Calculated properties

compound, space group, theory, remark, heat of formation [eV/atom], measured
Cd2ZnSe2Te, #156, PBEsol, -, -0.51, -
Li5NCl2, #71, LAK, -, -1.29, -
Na2PbMnP2O8, #164, revTPSS, doubtful: it includes the strain energy of another functional's geometry, -2.02, -
C12H8AuN5O3, C2, HSE06+D3(BJ), doubtful: it includes the strain energy of another functional's geometry, 0.06, -
Nb4CN3, #65, PET-MAD-S 1.6 (machine-learned potential), -, -1.08, -
CdSiO3, R-3, LDA, doubtful: it includes the strain energy of another functional's geometry, -2.49, CdSiO3 (phase not stated): formation enthalpy = -1189 kJ/mol (298 K)
PtPdLiGa, P4mm, PET-OMAD-S (machine-learned potential), -, -0.62, -
BaBiSbB2O7, #146, RPA@r2SCAN, -, -2.23, -
Ba2CrNbO6, Fm-3m, BLYP, not the ground state; doubtful: it includes the strain energy of another functional's geometry, -2.97, -
C8H18N2Te4, C2/m, PBEsol, doubtful: it includes the strain energy of another functional's geometry, -0.01, -
Ca2Pd6B, #225, mBEEF, -, -0.71, -
CeNi2Al3, #191, LDA, -, -0.58, -
Mg2ScMoO6, #12, LDA, doubtful: it includes the strain energy of another functional's geometry, -2.88, -
ZnTe, #194, MACE-MPA-0 (machine-learned potential), -, -0.19, "ZnTe (zincblende, F-43m): formation enthalpy = -120.5 kJ/mol (298 K)"
SrLa2S2F4, #139, PBEsol+D3, -, -3.62, -
Pd2AuIn, #123, MS1, -, -0.47, -
Ta2Nb2TiN5, P-6m2, LAK, doubtful: it includes the strain energy of another functional's geometry, -1.31, -
Ag2Zn2F7, #12, LDA, doubtful: it includes the strain energy of another functional's geometry, -1.84, -
NaHg2GaS4, #40, PET-OMat-S (machine-learned potential), -, -0.51, -
TiZr5N5, #12, PBEsol, -, -1.78, -
TaB12, #225, LAK, -, 0.00, -
Ca2CdSeO6, #225, PBEsol, -, -1.67, -
TiTe2, #205, r2SCAN, doubtful: it includes the strain energy of another functional's geometry, -0.60, TiTe2 (P-3m1): formation enthalpy = -50.9 kcal/mol
Y2MnNi4P3, #115, MACE-MPA-0 (machine-learned potential), -, -0.88, -